First-principles data

Crystal & Case & Method & Remark & d_SAM (top uncoated-surface atom to top adsorbate atom, excl. H) [Å] \\
\hline
bare Ni(111) surface & ordered monolayer of the phosphonic acid C12H24F3O3P (R-PO(OH)2 → RPO3H* + ½ H2, R = 12,12,12-trifluorododecyl), 3.21 × 10¹⁴ molecules/cm², 1 per cell & rev-vdW-DF2 & this kind of calculation missed its lab check & 13.5 \\
bare Cu(110) surface & ordered monolayer of the thiol C4H10S (R-SH → RS* + ½ H2, R = butyl), 5.58 × 10¹⁴ molecules/cm², 1 per cell & rev-vdW-DF2 & this kind of calculation missed its lab check; without the metal adatoms that real thiolates bind & 6.5 \\
bare RuAl(110) surface & ordered monolayer of the thiol C12H23F3S (R-SH → RS* + ½ H2, R = 12,12,12-trifluorododecyl), 3.19 × 10¹⁴ molecules/cm², 2 per cell & rev-vdW-DF2 & this kind of calculation missed its lab check; r2SCAN+rVV10's magnetism here may be an artefact & 11.7 \\
clean (1̄11) surface of monoclinic ZrO₂ & ordered monolayer of the carboxylic acid C7H5F9O2 (R-COOH → RCOO* + H*, R = 1H,1H,2H,2H-perfluorohexyl, H* on a surface anion), 2.25 × 10¹⁴ molecules/cm², 1 per cell & rev-vdW-DF2 & this kind of calculation missed its lab check & 6.8 \\